## WMo4S5Se5 [Cm], sheet, 1 layer
SevenNet-0+D3(BJ) (machine-learned potential) results
ΔEf: -0.8 eV atom⁻¹

## Ga₂Te₅ [I4/m]
DFT (PBEsol) results
ΔEf: -0.2 eV atom⁻¹

## MgLaRhSi₂ [I4̄m2]
r²SCAN+SOC results
remark: doubtful: it includes the strain energy of another functional's geometry
ΔEf: -0.8 eV atom⁻¹

## TlSe-type InGaSe₂
PET-OMAD-S (machine-learned potential) results
ΔEf: -0.5 eV atom⁻¹

## Zr₈OsRu [P1̄]
hybrid DFT (HSE06) results
ΔEf: -0.3 eV atom⁻¹

## Cs₄Te₅Se [Cm]
PET-OMAD-S+D3(BJ) (machine-learned potential) results
ΔEf: -0.8 eV atom⁻¹

## Hg₃Te₂Se [Pm]
MS-B86bl results
remark: doubtful: it includes the strain energy of another functional's geometry
ΔEf: -0.2 eV atom⁻¹

## ZrTiAg₈ [C2/m]
hybrid DFT (HSE06) results
ΔEf: 0.0 eV atom⁻¹